DFT results

We ran HSE06 on a B_C center in 4H-carborundum (4H polytype, charge +1, spin 1, on the quasi-cubic site of C, about Cs symmetry, nucleus: Si with 4 C at 1.88 to 1.90 Å, 4.77 Å from the atom with the most spin, mean of 2 alike) (remark: the ground state is unsure) and found that its spin-up minus spin-down electron count in the atom's Voronoi cell is 0.012 electrons, its site-projected net spin of s character (PAW sphere) is -0.001 electrons, its local p-channel spin population (PAW-sphere projection) is 0.008 electrons and its d-orbital spin population in the atom's PAW sphere is 0.006 electrons. When the reaction MoCl5 → MoCl4* + Cl* at a full inhibitor layer of imidazole (bound by imidazole → C3H3N2* + ½ H2; 5.9 per nm²) on clean Mo(110) (1.54 nm² surface unit cell) is calculated with optB88-vdW//r2SCAN+rVV10 (remark: not checked against measurements), the apparent barrier (transition state vs. separated reactants) is -1.64 eV and the adsorbed-product state energy with respect to the isolated reactants is -2.90 eV. When an O atom (bonded to 4 In at 2.16 to 2.29 Å) in amorphous In-Ga-Zn-O (In:Ga:Zn = 10:1:1) (quenched structure 3, no defects) is calculated with HSE06 on r2SCAN geometries (remark: such values missed their lab check; a learned potential made the glass), the ¹⁷O quadrupole coupling constant (C_Q) is -2.54 MHz. When a single Ir adatom at a B-type step on Ir(111) with Cu in every other edge site is calculated with PBEsol (remark: the same calculation in r2SCAN+rVV10 missed its lab check on metal adatoms; the adatom is metastable, as it's lower once it enters or rearranges the surface; the added element's arrangement is assumed), the adsorption energy at the step foot, relative to the free atom (negative = bound) is -7.199 eV.